Calculated properties

Compound & Space group & Case & experiment & Functional & Remark & Result \\
\hline
delta-tungsten mononitride & - & (11-20) surface plane, thickness t = 7.2 Å & - & DFT-PBE & - & surface energy γ 1.77 J m⁻² \\
LiMoC2 & R-3m & (11-20) surface, 7.7 Å film & - & DFT-PBEsol & - & mean density of states in a window of roughly ±0.2 eV centred on EF 0.273 states/eV per atom \\
chalcopyrite silver aluminum telluride & - & (1 1 0) surface plane, thickness t = 13.2 Å & - & PBEsol+D3(BJ) & doubtful: it includes the strain energy of another functional's geometry & surface energy γ 0.60 J m⁻² \\
ordered Ge0.5Si0.5O2 & P2_1/c, #14 & (0 0 1) surface plane, thickness t = 4.7 Å & - & PBEsol+D3(BJ) & - & CBM depth below vacuum 3.94 eV \\
Ge3Br2I4 & P-3m1 & neutral I vacancy (site 2 of 2), 36-atom cell & - & rev-vdW-DF2 & - & net spin magnetisation per cell 1 μB; largest local spin magnetic moment μ_spin 0.132 μB \\
MnAsO4 & Cmcm & - & - & DFT-PBE & - & net magnetization 0.67 Bohr magnetons per atom \\
CaIn2 & P6_3/mmc, #194 & neutral Ca-on-In antisite defect (Ca_In), 36-atom simulation cell & - & TPSS & - & mean density of states in a window of roughly ±0.4 eV centred on EF 0.256 states/eV per atom \\
Hf2ZrC2N & P3m1 & neutral C interstitial, under +2.4% of biaxial strain in the (0001) plane, 24-atom cell, from the pure elements & - & DFT-PBE & - & energy of formation 4.05 eV \\
Sc3Al2N5 & C2/m & - & - & LDA (VWN) & - & theoretical largest energy gap near the Fermi level 0.469 eV; theoretical occupied-unoccupied gap 0.469 eV \\
SrPtAs & P63/mmc & - & a = 4.246, c = 8.967 Å (modified Ni2In type) & DFT-PBE & - & length of lattice vector a 4.301 Å; lattice parameter c 9.078 Å; density ρ 8.166 g/cm3; average nearest-neighbor distance 2.777 Å; smallest interatomic separation 2.483 Å \\
HfNbS4 & P-3m1, #164 & neutral S vacancy (V_S) (next to 3 Hf), 24-atom simulation cell & - & PBE+D3(BJ) & - & mean density of states in a window of roughly ±0.4 eV centred on EF 0.518 states/eV per atom \\
copper diselenide & Pnnm, #58 & (0 1 0) surface plane, thickness t = 9.3 Å & - & DFT-PBE & - & mean density of states in a window of roughly ±0.2 eV centred on EF 0.524 states/eV per atom \\
ordered GeS0.25Te0.75 & Cm, #8 & - & - & LAK & doubtful: it includes the strain energy of another functional's geometry & formation energy 0.02 eV/atom \\
Hf2ZrS2Se4 & Cm, #8 & two-dimensional crystal, 1-layer slab & - & PBE0@PBE & - & theoretical band gap 2.04 eV \\
ordered LiTa0.5Nb0.5O3 & Amm2, #38 & (0 1 0) surface plane, thickness t = 10.0 Å & - & DFT-PBE & - & E_vac − E_VBM 7.51 eV \\
platinum ditelluride & P-3m1, #164 & (10-10) surface plane, thickness t = 10.5 Å & - & DFT-PBE & - & surface energy γ 0.50 J m⁻² \\
YSc2N3 & P-3m1, #164 & Ti atom occupying a Sc lattice site (Ti_Sc), site fraction 1/8 & - & DFT-PBE & doubtful: it includes the strain energy of another functional's geometry & energy of substitution 0.41 eV \\
Ti3MoN2 & Imm2, #44 & - & - & DFT (r2SCAN) & - & formation energy -1.19 eV/atom \\
Cd3InGaSnO8 & Cm, #8 & - & - & DFT-PBEsol & - & electron effective mass 0.13 m0 \\
ordered BiOCl0.75Br0.25 & Amm2, #38 & two-dimensional crystal, 2-layer slab & - & optB88-vdW & - & energy of cleavage 0.47 J m⁻² \\
rock-salt scandium nitride & - & (0 0 1) surface plane, thickness t = 11.2 Å & - & PET-OMat-S (machine-learned potential) & - & surface energy γ 1.16 J m⁻² \\
Bi5SbSeTe8 & Cm, #8 & two-dimensional crystal, 2-layer slab & - & r2SCAN+D4 & doubtful & CBM depth below vacuum 4.38 eV \\
In3AlGa2N6 & P31m, #157 & neutral Ga-on-In antisite defect (Ga_In), 36-atom simulation cell & - & DFT (LDA) & - & average outward movement of the atoms coordinating the defect site -0.154 Å; largest displacement of a host atom 0.172 Å \\
ordered Cd0.6Hg0.2Zn0.2Te & R3m, #160 & - & - & PET-OMAD-S (machine-learned potential) & - & lowest zone-centre optic mode frequency (negative when imaginary) 18.09 1/cm \\